Compound & Symmetry & Case & Functional & Remark & Result \\
\hline
F_O in a-Ga2O3 & - & - & DD-PBE0 & a learned potential made the glass; not checked against measurements & standard deviation among sites of the thermodynamic charge transition level (+1/-1) 0.21 eV \\
overall reaction RuF5(g) + (5/6) (CH3)3CNH2(g) → Ru(s) + (5/6) CH3CCH(g) + (5/6) HCN(g) + 5 HF(g) & - & - & RPBE//rev-vdW-DF2 & this method missed its lab check, putting depositions too far uphill & reaction energy (electronic) -0.12 eV; ΔG at 200 °C with each gas at 1 bar -3.70 eV; ΔG at 300 °C with each gas at 1 bar -4.37 eV; ΔG at 400 °C with each gas at 1 bar -5.05 eV \\
reaction of adsorbed W(OH)F4 with adsorbed H to form adsorbed WF4 and adsorbed H2O on the Si-terminated (112) surface of WSi2 in the tetragonal structure & - & - & harmonic transition-state theory on rev-vdW-DF2 & this method missed its lab check on barriers; only an estimate, as no saddle converged & common logarithm of the rate constant of the forward reaction in s⁻¹ per site, at 200 °C and unit coverages -8.9; common logarithm of the rate constant of the forward reaction in s⁻¹ per site, at 300 °C and unit coverages -4.7; common logarithm of the rate constant of the forward reaction in s⁻¹ per site, at 400 °C and unit coverages -1.7; lg(k_rev/s⁻¹) at 300 °C, site-normalised, unit coverages 5.6 \\
a-In–Ga–Zn–O with cation ratio In:Ga:Zn = 4:2:3 & - & In atom (neighbours O at 2.10, 2.13, 2.21, 2.21, 2.23 and 2.36 Å; nearest metal Zn at 2.98 Å), defect-free, quenched sample 4 & LAK ΔSCF on r2SCAN geometries & not checked against measurements; a learned potential made the glass & In 3d chemical shift in binding energy, referenced to the average of all In sites in the defect-free film 0.02 eV \\
a Si dangling bond (backed by two Si and one O) near the interface of HfO2/SiO2 on Si(001) & - & 0.5 Å into the Si from interface 4, the lower (001) face of Si against SiO2, total charge +1, reaction: Si-F → bare Si + F in a nearby bond & DFT-r2SCAN & one path at one site in one model; not checked against measurements & energy of the transition state relative to the neutral passivated site alone and a hole at the valence edge of Si 2.67 eV; energy of the final state relative to the neutral passivated site alone and a hole at the valence edge of Si 1.72 eV \\
gaseous TaCl4(OAc)⁺ & - & doublet, cation of: (acetato)tetrachlorotantalum & ωB97X-D3(BJ) & - & smallest Cl–Ta–O bond angle 84 degrees; maximum Cl-Ta-O angle 154 degrees; θ_O-Ta-O 62 degrees \\
gas-phase dissociative ionization e⁻ + ZrMeCl3 → ZrCl3 + CH3⁺ + 2 e⁻ & - & - & PBE0-D3(BJ)//ωB97X-D3(BJ) & not checked against measurements & thermochemical threshold E_th(0 K) 12.94 eV \\
the reaction Sc(Me-amd)* + H* → Sc* + HMe-amd* on Al/Sc-terminated Al3Sc(111) & - & HMe-amd: N,N'-dimethylacetamidine, Me-amd: N,N'-dimethylacetamidinate & r2SCAN+rVV10//rev-vdW-DF2 & the same calculation in rev-vdW-DF2 missed its lab check; the saddle is only one stage's, and another may be higher; the barrier may be too low, as DFT didn't follow the whole path; DFT didn't follow the whole path & activation barrier from reactants adsorbed at infinite separation 2.63 eV \\
low-density non-crystalline InGaZnO4 (mass density 5.24 g/cm³) & - & In atom (neighbours O at 2.02, 2.06, 2.06 and 2.09 Å; nearest metal Ga at 3.29 Å; 2.39 Å from the defect) at an O vacancy (charge +2; the missing O was bonded to 1 In, 1 Ga and 1 Zn; nearest metals Ga at 2.1 Å, In at 2.4 Å, Zn at 2.4 Å, Zn at 2.8 Å and In at 3.2 Å) & HSE06 ΔSCF on r2SCAN geometries & not checked against measurements; a learned potential made the glass; without the cell's charged background, about 0.2 eV higher per unit of positive charge & In 3d chemical shift in binding energy, referenced to the average of all In sites in the defect-free film 0.39 eV \\
3C-SiC crystal (F-43m) with 1.8×10²¹ bismuth atoms per cubic centimeter incorporated on 3.7% of its carbon sites & - & periodic array of neutral dopants, at the undoped r2SCAN lattice & DFT-r2SCAN & the same calculation in HSE06 missed its lab check & relative SOC correction to m_opt for the undoped host with rigid bands at the same electron concentration n 0.0 % \\
non-crystalline In-Ga oxide of metal composition In:Ga = 1:1 & - & In atom (bonded to 6 O at 2.06 to 2.30 Å), defect-free, quenched sample 3 & DFT-r2SCAN & such values missed their lab check, which had only other elements; a learned potential made the glass & C_Q (e²qQ/h) of ¹¹⁵In -272 MHz; quadrupolar asymmetry 0.14 \\
polar orthorhombic Hf0.5Zr0.5O2 (space group 29) with cation-site Ca at 3.12% and compensating O vacancies on 1.56% of the O sublattice & - & (001) film at +2% biaxial strain, one quasi-random Zr16Hf15CaO63 cell, single domain, axis 1 the long one and 3 along the polarization as counted from fluorite & DFT-PBEsol & not checked against measurements & e33 -1.91 C m⁻²; e31 -2.60 C m⁻²; e32 -1.86 C m⁻²; e15 -0.52 C m⁻²; e24 0.50 C m⁻² \\
TiI(ads) → Ti(ads) + I(ads) on mixed N/Ti-terminated TiN(100) & - & - & optB88-vdW//rev-vdW-DF2 & the same calculation in rev-vdW-DF2 missed its lab check; the top lies below the separated reactants or products & activation energy (E_a) relative to the adsorbed reactant state 0.84 eV \\
single Mg atom on freestanding pristine monolayer InSe & - & - & RPBE on r2SCAN+rVV10 geometries & the same calculation in r2SCAN+rVV10 missed its lab check; may not be converged & penetration transition-state energy vs. free atom 1.14 eV \\
rocksalt TiC & Fm-3m & Ag_{Ti} & RPBE & not checked against measurements & relaxation volume 3.8 Å3; biaxial strain coefficient of the formation energy, (001) plane, tensile strain positive -85 meV/%; dE_f/dε (uniaxial stress ∥ [100], tensile ε > 0) -34 meV/% \\
aqueous reaction Si(NH2)3(N(SiH3)2) + H3PO4 → Si(NH2)3(OP(O)(OH)2) + SiH3(NHSiH3) & - & undissociated molecules at 1 mol/L in pure water, no explicit solvent & ωB97M-V/SMD//B3LYP-D4 & checked against only a few measurements & change in Gibbs energy on reaction at 25 °C -74.5 kJ mol⁻¹; ΔE_elec of reaction -77.4 kJ mol⁻¹ \\
reaction Ti(cyclo[CCHCHCHCHCH])(C6H6)* → Ti(C6H6)* + cyclo[CCHCHCHCHCH]* on Si-terminated C49-TiSi2(021) (axes a < c < b) & - & - & optB88-vdW//rev-vdW-DF2 & the same calculation in rev-vdW-DF2 missed its lab check & activation energy (E_a) relative to the adsorbed reactant state 0.45 eV \\
(Zn, Hf)-codoped w-AlN with Zn on 16.7% and Hf on 16.7% of cation sites & - & stress-free, one quasi-random Al32Zn8Hf8N48 cell, lowest unconstrained path found for polarization reversal in 48 formula units & r2SCAN+rVV10 & - & cell volume per cation at the saddle point 22.97 Å3; c/a at the transition state 1.581; calculated energy band gap (at the transition state) 2.31 eV \\
C_Si + H near the 4H-SiC/SiO2 interface (polar faces) & - & 0.8 Å into the 4H-SiC from interface 1, the Si face, (0001), of 4H-SiC against SiO2 & DFT-r2SCAN & one site in one model; not checked against measurements & energy released on binding a free H atom, with the defect in charge state -1 both before and after 3.77 eV; E_b vs. free H atom (E_F = E_c of 4H-SiC, > 0 if bound) 3.77 eV \\
CoSi & P213 & free-standing 0.42 nm diameter [110] nanowire, 8 atoms per repeat, as Co4Si4 & PBEsol on rescaled r2SCAN geometries & not checked against measurements; partly reconstructed from the ideal cut & formation energy per atom relative to the parent bulk crystal at 0 K 1.868 eV per atom; energy relative to bulk, normalised to the nominal surface area (T = 0 K) 2.95 J m-2 \\
H-terminated Si(111) (one H per top Si atom) with 2.6 H per nm² replaced by Br & - & reaction H(surface) + HBr(g) → Br(surface) + H2(g), 1.15 nm² cell & HSE06//r2SCAN+rVV10 & r2SCAN+rVV10 missed its lab check on metals & mean ΔE_rxn from zero up to this coverage -0.72 eV; average reaction energy from 0.9 per nm² to this coverage -0.72 eV \\
regular O atom near the a-HfO2/a-InGa3Zn2O8 interface & - & 5.8 Å into the amorphous HfO2 from interface 1, total charge +1, reaction: O-H → H on another O, sought towards the channel's middle & HISS + transition-state theory with a kT/h prefactor & one path at one site in one model; an end point may not be fully relaxed; the reactants have a lower arrangement; not checked against measurements & log10(k_forward [s⁻¹]), ZPE included, at 125 °C 10.3; log10(k_forward [s⁻¹]), ZPE included, at 400 °C 11.6 \\
a-In-Ga-Zn-O (In:Ga:Zn = 3:1:1) containing an H_i defect & - & 168-atom sample no. 3, Fermi level at the conduction band minimum, against ½H2 & HISS & a learned potential made the glass; not checked against measurements & formation energy of the energetically most favourable site, charge +1 -1.11 eV; formation energy at the energetically preferred site for net charge -1, taking only the hydride form for the -1 state 0.82 eV \\
Si36F8O68 model of FSG (SiOF) containing 7 atom % F & - & one NO molecule, at one cell's bottleneck, in a ring of 11 Si and 11 O atoms, centred 2.02 Å from the nearest atom of the undisturbed glass, closest contact O to F 2.61 Å, at the transition state & r2SCAN+rVV10 & the glass is a bond-switching model; the search can miss sites where the gas takes an electron or reacts & rigid-host harmonic ω_max of the guest 1990 cm-1; harmonic vibrational frequency of the guest's 2nd highest mode with the glass atoms frozen 250 cm-1; rigid-host harmonic frequency ω of guest mode 3 (in descending order of frequency) 230 cm-1; harmonic vibrational frequency of the guest's 4th highest mode with the glass atoms frozen 130 cm-1; harmonic vibrational frequency of the guest's 5th highest mode with the glass atoms frozen 80 cm-1 \\